CoFeBi₂O₈ (space group Cmmm, #65), biaxially strained by +2.25% in the (100) plane, cell otherwise fixed by HSE06 → magnetic moment 0.4 μ_B/atom